{"formula": "YMn2Al2C", "sg": "P4/mmm", "case": "N_C, 1 of 4 replaced", "xc": "r2SCAN meta-GGA", "lattice constant a [Å]": 3.886, "lattice constant c [Å]": 5.690, "mean distance from the doped site to its 4 nearest neighbours [Å]": 1.929, "change in volume per atom [%]": 0.075}
{"formula": "Cu3Au-type Ni3In", "case": "Mn_In, 1 of 8 replaced", "xc": "DFT (PBEsol)", "lattice constant a [Å]": 3.660, "mean distance from the doped site to its 12 nearest neighbours [Å]": 2.508, "change in volume per atom [%]": -1.834}
{"formula": "Nb4W2C5", "sg": "C2", "case": "vanadium replacing W, 16.7% V doping", "xc": "r2SCAN meta-GGA", "lattice constant a [Å]": 5.399, "lattice constant b [Å]": 9.471, "lattice constant c [Å]": 5.373, "mean distance from the doped site to its 5 nearest neighbours [Å]": 2.142, "change in volume per atom [%]": -0.494}
{"formula": "GdS2", "sg": "P2_1/c", "case": "As_S (next to 5 Gd), 1 of 16 replaced", "xc": "DFT (PBEsol)", "lattice constant a [Å]": 7.902, "lattice constant b [Å]": 3.893, "lattice constant c [Å]": 7.767, "mean distance from the doped site to its 5 nearest neighbours [Å]": 2.881, "change in volume per atom [%]": 0.879}
{"formula": "Y4SbBi3", "sg": "P2/c", "xc": "r2SCAN meta-GGA", "lattice constant a [Å]": 7.708, "lattice constant b [Å]": 8.903, "lattice constant c [Å]": 7.708, "β of the conventional cell [°]": 109.4}
{"formula": "Ta4Nb3N7", "sg": "P-6m2", "case": "C_N (site 4 of 4), 3.57% C doping", "xc": "r2SCAN meta-GGA", "lattice constant a [Å]": 2.948, "lattice constant c [Å]": 20.15, "mean distance from the doped site to its 6 nearest neighbours [Å]": 2.223, "change in volume per atom [%]": 0.196}
{"formula": "K3Ag2F7", "sg": "Ccce", "case": "Au_Ag, 1 of 4 replaced", "xc": "DFT (PBEsol)", "lattice constant a [Å]": 6.165, "lattice constant b [Å]": 21.72, "lattice constant c [Å]": 6.226, "mean distance from the doped site to its 6 nearest neighbours [Å]": 2.173, "change in volume per atom [%]": 3.392}
{"formula": "Ta2CuAl5", "sg": "P4/mmm", "xc": "r2SCAN meta-GGA", "lattice constant a [Å]": 3.804, "lattice constant c [Å]": 8.547}
{"formula": "Nb5Te4", "sg": "I4/m", "case": "P_Te, 1 of 12 replaced", "xc": "r2SCAN meta-GGA", "lattice constant a [Å]": 10.32, "lattice constant c [Å]": 3.681, "mean distance from the doped site to its 6 nearest neighbours [Å]": 2.612, "change in volume per atom [%]": -2.015}
{"formula": "Au2GaSn2", "sg": "Cmc2_1", "xc": "r2SCAN meta-GGA", "lattice constant a [Å]": 4.295, "lattice constant b [Å]": 13.06, "lattice constant c [Å]": 8.577, "density [g/cm³]": 9.675, "mean distance to the nearest neighbour [Å]": 2.684, "shortest distance between two atoms [Å]": 2.624}
{"formula": "TaCr2", "sg": "Fd-3m", "case": "Sn_Ta, 1 of 8 replaced", "xc": "r2SCAN meta-GGA", "lattice constant a [Å]": 6.886, "mean distance from the doped site to its 16 nearest neighbours [Å]": 2.885, "change in volume per atom [%]": 0.168}
{"formula": "CoNiCu2", "sg": "R3m", "xc": "DFT (PBEsol)", "lattice constant a [Å]": 2.477, "lattice constant c [Å]": 24.48}
{"formula": "V2MnRu3", "sg": "P4/mmm", "xc": "DFT (PBEsol)", "remark": "not the ground state", "lattice constant a [Å]": 2.988, "lattice constant c [Å]": 8.837, "density [g/cm³]": 9.682, "mean distance to the nearest neighbour [Å]": 2.548, "shortest distance between two atoms [Å]": 2.519}
{"formula": "SrNiTeO6", "sg": "P312", "xc": "HSE06 hybrid DFT", "lattice constant a [Å]": 4.995, "lattice constant c [Å]": 5.460, "density [g/cm³]": 5.207, "mean distance to the nearest neighbour [Å]": 1.941, "shortest distance between two atoms [Å]": 1.861}
{"formula": "CoTeBr", "sg": "Cm", "xc": "r²SCAN+rVV10", "lattice constant a [Å]": 6.221, "lattice constant b [Å]": 3.592, "lattice constant c [Å]": 6.601}
{"formula": "ScOBr", "case": "sheet", "xc": "DFT (PBEsol)", "lattice constant a [Å]": 3.524, "lattice constant b [Å]": 3.935, "height between the outermost atoms [Å]": 5.774}
{"formula": "Ti3S5Te", "sg": "P31m", "xc": "r²SCAN+D3(BJ)", "lattice constant a [Å]": 5.989, "lattice constant c [Å]": 6.005, "density [g/cm³]": 3.841, "mean distance to the nearest neighbour [Å]": 2.439, "mean distance from S to its 3 nearest neighbours [Å]": 2.418}
{"formula": "ZrSiO4", "sg": "I4_1/amd", "experimental value": "a = 6.604, c = 5.979 Å (zircon, powder, synthetic, undoped, X-ray diffraction)", "xc": "DFT (PBEsol)", "lattice constant a [Å]": 6.618, "lattice constant c [Å]": 5.986}
{"formula": "CsTl2NbTe4", "sg": "I-42m", "xc": "HSE06 hybrid DFT", "lattice constant a [Å]": 8.396, "lattice constant c [Å]": 9.360, "density [g/cm³]": 5.763, "mean distance to the nearest neighbour [Å]": 2.963, "mean distance from Te to its nearest neighbour [Å]": 2.602}
{"formula": "Ru4Rh3Co5", "sg": "P3m1", "case": "Pd substituting for Ru (site 1 of 4), 8.33% Pd", "xc": "r2SCAN meta-GGA", "lattice constant a [Å]": 2.648, "lattice constant c [Å]": 25.04, "mean distance from the doped site to its 12 nearest neighbours [Å]": 2.646, "change in volume per atom [%]": 0.337}
{"formula": "La5Si3O", "sg": "Fmmm", "xc": "r2SCAN meta-GGA", "lattice constant a [Å]": 11.50, "lattice constant b [Å]": 11.50, "lattice constant c [Å]": 14.26}
{"formula": "NiAl2O4", "sg": "Fd-3m", "case": "Mg_Al, 1 of 8 replaced", "xc": "DFT (PBEsol)", "lattice constant a [Å]": 8.093, "mean distance from the doped site to its 6 nearest neighbours [Å]": 2.042, "change in volume per atom [%]": 0.889}
{"formula": "CuInAl", "sg": "Ima2", "case": "Zn_Al, 25% Zn doping", "xc": "r2SCAN meta-GGA", "lattice constant a [Å]": 5.193, "lattice constant b [Å]": 6.504, "lattice constant c [Å]": 6.032, "mean distance from the doped site to its 7 nearest neighbours [Å]": 2.774, "change in volume per atom [%]": -0.135}
{"formula": "MnFe3Ni", "sg": "Fmm2", "xc": "DFT (PBEsol)", "lattice constant a [Å]": 2.881, "lattice constant b [Å]": 3.820, "lattice constant c [Å]": 19.44, "density [g/cm³]": 8.728, "mean distance to the nearest neighbour [Å]": 2.392, "mean distance from Ni to its 14 nearest neighbours [Å]": 2.556}